When PbScAlSnO₆ (R3, No. 146) is calculated with SevenNet-0 (machine-learned potential), the C44 is 50.06 GPa, the largest normal-mode wavenumber at the simulation cell's Brillouin-zone center is 655.1 cm⁻¹, the mixing enthalpy with respect to R3 PbAl₂SnO₆ and R3 PbSc₂SnO₆ is -14.51 meV atom⁻¹, the isotropic Poisson ratio (VRH) is 0.311, the isotropic aggregate VP is 5.656 km s⁻¹ and the shear sound speed (polycrystalline) is 2.964 km s⁻¹. We ran HSE06@PBE on the (110) surface of diamond cubic Si (Fd-3m) (15.4 Å film, hydrogen-capped) and found that its E_vac − E_CBM is 3.5 eV. We ran r²SCAN+D3(BJ) on a two-dimensional (2D) nanosheet of InGaTe₂ (P6₃mc, No. 186) (thickness 1 layer) (remark: doubtful) and found that its E_vac − E_CBM is 3.8 eV. We ran DFT (LDA) on a sheet of Ga3P3H2 (R3m) (1 layer) and found that its calculated smallest direct gap is 1.363 eV.